Computed values

rev-vdW-DF2//r2SCAN+rVV10 predicts that PhSH adsorbed on bare monoclinic WO3(001) (non-dissociative adsorption, θ = 0.92 nm⁻²) (remark: not checked against measurements) has an adsorption energy, negative when adsorption is favourable of -0.92 eV.
r2SCAN+rVV10 predicts that one HCl molecule in porous organosilicate glass (SiCOH) with a CH3:Si ratio of 2:3 (Si27C18O45H54 model) (lowest-energy site in one cell, centered 3.08 Å from the nearest atom of the pristine glass, shortest contact H–O 1.89 Å) (remark: not checked against measurements; the glass is a bond-switching model) has an energy of solution from the gas phase (negative if energetically favourable) of -0.42 eV and a zero-point vibrational energy (ZPVE) correction to the solution energy of 0.05 eV.
ωB97X-D3(BJ) gives gaseous ZrCl3(NC4H8) (name: trichloro(pyrrolidino)zirconium) a Hirshfeld charge on Zr of 0.63 e, a minimum Hirshfeld charge on a single Cl atom of -0.22 e, a maximum Hirshfeld partial charge among the Cl atoms of -0.19 e and a Hirshfeld charge on the pyrrolidino ligand of -0.01 e.
RPBE + transition-state theory with r2SCAN vibrations gives Pt2Al3 (space group P-3m1) (stoichiometric crystal) (remark: the same calculation in r2SCAN missed its lab check on diffusion in compounds; a lower path may exist) an activation energy for net-transport (non-tracer) diffusion of Al in the basal plane at 300 °C of 2.29 eV, a log10[D_Al (cm² s⁻¹)] for net mass transport, not tracer diffusion, at 100 °C, ⊥ c of -32.2, a log10[D_Al (cm² s⁻¹)] for net mass transport, not tracer diffusion, at 300 °C, ⊥ c of -21.4 and a log10[D_Al (cm² s⁻¹)] for net mass transport, not tracer diffusion, at 400 °C, ⊥ c of -18.4.
DFT-r2SCAN gives wurtzite Al0.67Sc0.33N with Y on 16.7% of the cation sites ((0001) film at +3% biaxial strain, one quasi-random Al24Sc16Y8N48 cell) (remark: the same calculation in r2SCAN+rVV10 missed its lab check) a kt² of 36.6 %.
r2SCAN+rVV10 predicts that the polar Pca2₁ phase of Hf0.5Zr0.5O2 with 3.12 cat.% Mg and compensating vacancies on 1.56% of O sites ((001) film, equibiaxial strain -3%, one SQS realization, cell contents Zr16Hf15MgO63) has an effective number of nearest neighbors of O of 3.4 and an average bond distance of O to its bonded neighbors of 2.109 angstrom.
optB88-vdW//rev-vdW-DF2 gives the loss of one H atom from adsorbed Co(CH2CHCH2)(CO)3 to the Co/Si-terminated CoSi(100) surface, leaving Co(CH2CHCH)(CO)3* and H* (remark: the same calculation in rev-vdW-DF2 missed its lab check) a barrier height from the adsorbed reactant to the transition state of 0.54 eV and an E_TS relative to the gas-phase reactant of -1.40 eV.
rev-vdW-DF2 gives atomic Si adsorbed on Ni/Si-terminated NiSi(010) (axes b < a < c) a minimum bond length from adsorbed-species silicon to surface nickel of 2.26 angstrom and a minimum Si-Si bond length between adsorbate and surface of 2.34 angstrom.
PBEsol on r2SCAN geometries gives W on Ta's site in amorphous Ru50Ta50 (mean over sites) (remark: not checked against measurements; a learned potential made the glass; only 2 sites gave a value) a substitutional formation energy referenced to bulk W and bulk Ta of 0.67 eV.
a collision-limit estimate on r2SCAN-D4//PBE0-D3(BJ) predicts that the gas-phase reaction Si(NMe2)(OH)3 → Si(OH)3 + NMe2 (remark: not checked against measurements) has a log10 of an upper bound on the high-pressure rate constant in s⁻¹ at 200 °C of -22.9, a log10 of an upper bound on the high-pressure rate constant in s⁻¹ at 300 °C of -15.5 and a log10 of an upper bound on the high-pressure rate constant in s⁻¹ at 400 °C of -10.3.
transition-state theory on r2SCAN+rVV10 predicts that the reaction Si(nPr)Cl3 → Si(nPr)Cl2* + Cl* (Si(nPr)Cl3 = trichloro(propyl)silane) on TiN(100) (clean surface) (10 Pa gas pressure, 1.16 nm² cell) (remark: this method missed its lab check on sticking probabilities) has an Arrhenius activation energy E_a with the adsorbed state as initial state, T = 250 °C of 0.16 eV, a log10(ν / s⁻¹) of the reaction out of the adsorbed state at 250 °C of 13.0, a log10(k/s⁻¹) from the adsorbed state at 250 °C of 11.5, a lg(k_rev/s⁻¹), T = 250 °C of 9.0 and a log10(forward TOF / s⁻¹) at 250 °C, without the back reaction of 4.2.
LAK on r2SCAN geometries gives a Zn atom (bonded to 4 O at 1.95 to 2.07 Å) in amorphous In-Ga-Zn-O (In:Ga:Zn = 3:1:1) (quenched sample no. 3, free of defects) (remark: such values missed their lab check; a learned potential made the glass) an electric quadrupole interaction constant C_Q(⁶⁷Zn) of 17.3 MHz.